Calculated properties

Formula & Symmetry & System & Method & Remark & Result \\
\hline
neutral C atom interacting with a neutral Sn atom in vacuum & - & lowest-energy electronic solution found, vs. two non-interacting atoms & scalar-relativistic Hartree-Fock & not checked against measurements & interaction energy (0.15 Å apart) 9869.5 eV; interaction energy (0.2 Å apart) 5784.9 eV; interaction energy (0.25 Å apart) 3614.8 eV; interaction energy (0.3 Å apart) 2370.9 eV; interaction energy (0.35 Å apart) 1632.6 eV; interaction energy (0.4 Å apart) 1173.3 eV \\
Ru (0001), bare & - & reaction [C4H7O]* + Ru(PhEt)(Et-chd) → [C4H7O]Ru(PhEt)* + Et-chd (Ru(PhEt)(Et-chd) = (1-ethyl-1,4-cyclohexadiene)(ethylbenzene)ruthenium) at a full inhibitor layer of butanal (bound by butanal → C4H7O* + ½ H2; 3.8 per nm²), A = 1.57 nm², P = 10 Pa & transition-state theory on optB88-vdW//r2SCAN+rVV10 & not checked against measurements; from a constrained structure, not a true saddle; with estimated vibrations & Arrhenius activation energy of the reaction from the adsorbed state (250 °C) 2.14 eV; log10 of the rate constant of the reaction from the adsorbed state in s⁻¹ (250 °C) -5.6; log10 of the reaction probability per collision (250 °C) -15.3 \\
stepped silicon (001)-(2×1) surface, nonrebonded SB edge structure, all other surface sites capped by H & - & reaction Si2H6(g) → SiH3* + SiH3* (dissociative adsorption) at two neighbouring atoms of a step's edge (bare Si and bare Si), lateral cell area of 4.73 nm² & transition-state theory on RPBE//r2SCAN+rVV10 & r2SCAN+rVV10 missed its lab check on barriers; a spin crossing wasn't calculated; its electronic state is in doubt & log10 of the rate of crossing the barrier in s⁻¹ (from the gas at 1 Torr, per free site, 400 °C) -8.0; log10 of the rate of crossing the barrier in s⁻¹ (from the gas at 1 Torr, per free site, 600 °C) -5.7; log10 of the rate of crossing the barrier in s⁻¹ (from the gas at 1 Torr, per free site, 800 °C) -4.2; log10 of the rate of crossing the barrier in s⁻¹ (from the gas at 1 Torr, per free site, 1000 °C) -3.2 \\
InGaZnO$_{4}$ & P2/m & N$_{\mathrm{i}}$ defect, ordered cation arrangement, net magnetization 0 μB (q = +3), 1 μB (q = +2) & HISS & an unsure charge correction; such values missed their lab check & emission width at 0 K (electron capture at charge +3) 0.58 eV \\
HO$_{2}$⁻-mediated Si–H bond oxidation of the Si model cluster Si(SiH$_{3}$)$_{2}$F–H in water & - & reactants plus 3 explicit H2O, etchant conc. 1 M, multistep oxidative route & r2SCAN-D4/SMD//B3LYP-D4 & this method missed its lab check; the change with temperature is unreliable & log10 of the Eyring rate per bond in s⁻¹ (80 °C, 1 mol/L of etchant) 9.1 \\
B at the Σ5 (210)[001] symmetric tilt grain boundary in fcc Rh & - & one solute atom per 0.81 nm² & RPBE & only its sign in r2SCAN was checked against measurements & Rice-Wang change in the work of separation per solute atom (negative if embrittling) (solute at its most stable site on either fracture surface) 0.27 eV \\
the gas-phase reaction Ga(NH2)(NMe2)2 → Ga(NH2)(NMe2) + NMe2 & - & - & PBE0-D3(BJ) & - & Ga-N distance to the leaving ligand in the reactant 1.813 Å; total Wiberg-Mayer bond order to the leaving ligand 0.92; relaxed force constant of the bond that breaks 366 N/m; Bader charge on the leaving ligand in the reactant -0.56 e; electronic dissociation energy to unrelaxed fragments 314 kJ/mol \\
CoSi$_{2}$ & Fm-3m & Co diffusion via vacancies, self-diffusion, chemical potential range limited by elemental solids or spontaneous vacancy formation, neighboring compounds on the phase diagram disregarded & optB86b-vdW on r2SCAN geometries & the same calculation in r2SCAN missed its lab check; diffusion in real samples may be far faster & activation energy of diffusion with equilibrium vacancies (Co-rich) 4.51 eV; activation energy of diffusion with equilibrium vacancies (Si-rich) 3.17 eV \\
Nb & Im-3m & [001](110) slip & r2SCAN meta-GGA & not checked against measurements & unstable stacking fault energy (relaxed only along the normal) 1377 mJ/m²; fraction of the slip at the energy's maximum (relaxed only along the normal) 0.5; greatest restoring stress (relaxed only along the normal) 14.58 GPa \\
electron-impact fragmentation of Ni(CO)$_{3}$(NH$_{3}$) gas into the anion Ni(CO)$_{3}$⁻ and the cation NH$_{3}$⁺ & - & - & B2GP-PLYP-D3(BJ)//ωB97X-D3(BJ) & not checked against measurements; spin-contaminated & thermochemical threshold energy at 0 K 10.21 eV \\
surface step AlH(CH$_{3}$)$_{2}$* + RhF$_{6}$* → AlH(CH$_{3}$)$_{2}$F* + RhF$_{5}$* on the Al/Rh-terminated (110) face of RhAl & - & - & harmonic transition-state theory on optB88-vdW//rev-vdW-DF2 & the same calculation in rev-vdW-DF2 missed its lab check on barriers; a bond is so stretched that an adsorbate may be little more than its pieces; only an estimate, as no saddle converged & log10 of the forward rate constant in s⁻¹ (200 °C, per site at unit coverages) 10.6; log10 of the forward rate constant in s⁻¹ (300 °C, per site at unit coverages) 10.8; log10 of the forward rate constant in s⁻¹ (400 °C, per site at unit coverages) 10.9 \\
Ge (Fd-3m) with As on 1.85% of the Ge sites (8.1×10²⁰ cm⁻³) & - & periodic array of neutral dopants, at the undoped r2SCAN lattice, no spin-orbit coupling, conduction band edge taken at L & LAK on r2SCAN geometries & not checked against measurements & shift of the valence band edge on doping (aligned at the host's cores) -0.065 eV; spectral weight kept by the valence band edge 99 %; share of the valence band edge on As 1.4 %; shift of the conduction band edge on doping (aligned at the host's cores) -0.132 eV; spectral weight kept by the conduction band edge 90 %; share of the conduction band edge on As 5.5 % \\